PBE predicts that RbMg₂BO₃F₂ in R32 has a mh* (harmonic average over directions) of 3.677 m0.
In experiments on Nb (Im-3m), the shear modulus is 37.5 GPa (bcc), the Young's modulus is 110 GPa (bcc, 294 K), the C11 is 246 GPa (cubic, single crystal, 298 K), the C12 is 139 GPa (bcc, single crystal), the C44 is 29 GPa (bcc, single crystal, 300 K, adiabatic) and the Poisson's ratio is 0.397 (bcc, 298 K). PET-MAD-S 1.6 (machine-learned potential) predicts that Nb in Im-3m has an isotropic shear modulus μ (Hill approximation) of 7.86 GPa, a polycrystalline Young's modulus (Hill) of 23.01 GPa, an elastic tensor component C11 of 142.6 GPa, an elastic tensor component C12 of 88.74 GPa, an elastic tensor component C44 of 2.27 GPa and a Poisson's ratio (Voigt–Reuss–Hill average) of 0.464.
PW91 predicts that L12 Pt₃Ag has a Poisson's ratio (Voigt–Reuss–Hill average) of 0.367, a speed of sound (longitudinal, polycrystalline) of 3.899 km/s, a polycrystalline transverse sound velocity of 1.787 km/s and an elastic Debye temperature θD of 237.7 K.
PET-OMAD-S (machine-learned potential) predicts that MoW₂Se₉ in Cmmm (remark: without LO-TO splitting) has a top zone-centre optical mode of 263 cm⁻¹.
PBE gives K₂TaNbO₆ in Pmm2 a heat of formation of -2.6 eV/atom.
HSE06@PBE gives pyrochlore-type La₂Zr₂O₇ (uniaxial [001] strain of -1.6%) a computed minimum direct energy gap of 5.608 eV.
PBE predicts that RbLaS₂ in R-3m (-1% biaxial strain parallel to (0001)) has a strain perpendicular to the (0001) plane of 0.724 %.
PBE predicts that Ta₁₀NiGa₇ in P-31m has a volume of 16 Å3/atom.
PBE predicts that AlInNSb in Pmm2 has a volume of 21 Å3/atom.
PBE predicts that GeCO4 in P4/nbm has a computed band gap Eg of 0.0 eV.
HSEsol gives Pb3ZrTi2O9 in Pmm2 (+1% biaxial strain in the (001) plane) a computed minimum direct energy gap of 3.531 eV.
r²SCAN gives LaBiSc₂O₆ in P-3m1 a heat of formation of -3.1 eV/atom.